Calculated properties

vdW-DF-cx predicts that the (11-20) RbFeO<sub>6</sub>I surface [P312] (5.0 Å slab) (remark: doubtful: it includes the strain energy of another functional's geometry) has a surface energy per unit area of 0.84 J m-2.
HSE06 hybrid DFT predicts that NiBi4 [P4/nbm] (remark: doubtful: it includes the strain energy of another functional's geometry) has an enthalpy of formation of 0.05 eV/atom.